Calculated properties

r²SCAN run on monoclinic CuNi3La6 (P2_1/m, No. 11) finished: theoretical band gap = 0.00 eV